First-principles data

Compound	Symmetry	Case	Theory	Remark	Result
Sc-Co-Pt compound Sc₂Co₃Pt	P6₃/mmc, No. 194	neutral cobalt on the platinum site, 36-site supercell, all Δμ = 0 relative to the elemental phases	PET-OMat-S (machine-learned potential)	-	defect formation energy 1.2 eV
Pd5Au2Sb	C2/m	neutral Au-on-Pd antisite (next to 4 Au, 6 Pd and 2 Sb), 32-atom cell, from the pure elements	r2SCAN	-	defect formation energy 0.5 eV
LuHCl	-	fluorine-for-hydrogen substitution in a sheet, 1 of 8 replaced	r2SCAN	doubtful	electron work function 3.2 eV
Fe-Ir compound Fe₅Ir₄	I4/mmm, No. 139	-	mBEEF	not the ground state	magnetization M 1.6 μB/atom